First-principles data

## clean C54-TiSi2(001) surface, reaction MoO2Cl2 → MoO2Cl* + Cl* at a full inhibitor layer of ethanol (bound by EtOH → C2H5O* + H*; 5.1 per nm²), less one molecule per cell,, simulation cell cross-section 1.57 nm²
rev-vdW-DF2//r²SCAN+rVV10 results
remark: not checked against measurements; other bonds change too; the inhibitors move aside, over an unknown barrier; the slab has a lower form
reaction energy from the separated reactants to the adsorbed products: -2.13 eV

## the aqueous cleavage of the Hf-O bond of Hf(OH)3-OTi(OH)3 (a cluster model of doped or mixed HfO2) by OH⁻, 3 further explicit waters, etchant at 1 mol/L, hydrolysis
LC-ωPBE-D3(BJ)/SMD//B3LYP-D4 results
remark: this method missed its lab check; the change with temperature is unreliable; the metal has fewer neighbors than in many solids, so may react far more easily than its film; the metal may hold too few waters; ωB97M-V's barriers on metals are below measured ones; forms with a further bridge, which can be much lower, were left out
per-bond log10 TST rate (rate in s⁻¹) for 1 M etchant at T = 80 °C: 2.4

## the hcp Ru(0001) / δ-Ni2Si(010) junction, listed from the bottom up, matched at 11:2 surface cells, strained by up to 1.8%, each crystal's close-packed rows turned from the last one's by 1°
r2SCAN meta-GGA results
remark: an idealized interface
Bader charge transfer per unit area, bottom Ru (positive when this Ru donates electrons): -1.2 e/nm²
net Bader charge per unit area of the upper Ni2Si: 1.2 e/nm²

## gas-phase dissociation nPrSH → CH3CH2CHSH + H, parent molecule: 1-propanethiol
CCSD(T)//ωB97X-D3(BJ) results
remark: not checked against measurements
bond strength (BDE, 0 K): 3.98 eV

## gaseous PF4, name: phosphorus tetrafluoride
CCSD(T)//ωB97X-D3(BJ) results
remark: not checked against measurements
vertical ionization potential: 10.65 eV
ionization energy (adiabatic): 7.41 eV
vertical EA: 1.64 eV
AEA: 3.04 eV
VDE (anion): 4.41 eV

## gas-phase reaction Pt(MeCp)HMe2 → Pt(MeCp)Me + CH4
CCSD(T)//PBE0-D3(BJ) results
remark: not checked against measurements; the saddle lies below the separated products
one-step activation enthalpy at 298 K: 72.1 kJ mol⁻¹

## reaction Al(Me-amd)* → Al* + Me-amd* on Al-terminated θ-CuAl2(001) precovered with 10.9 Al per nm², 1.46 nm² cell, Me-amd: N,N'-dimethylacetamidinate
optB88-vdW//rev-vdW-DF2 results
remark: the same calculation in rev-vdW-DF2 missed its lab check on clean surfaces' barriers; the saddle has no imaginary mode on a rigid slab; the surface itself rearranges
ΔΔE_TS (covered − clean, each vs. gas phase): 0.08 eV

## α-cristobalite SiO2(101) with 4.9 single silanols per nm², Al atom (in AlClH2N; bonded to N and Cl, and to 2 O of the surface) of the adsorbed product of the step O-AlCl2* + NH3 → O-AlCl(NH2)* + HCl (earlier: AlCl3 monomer binds at O-H and loses Cl as HCl), coverage 0.61 per nm²
r²SCAN ΔSCF on r²SCAN+rVV10 geometries results
remark: its lab check passed, but had no case like this; its calibration, in a metal, may not carry over; the product may have lower forms
EB(Al 2p3/2) (adsorbate-free surface E_vac = 0, calibrated to one experimental line): 80.58 eV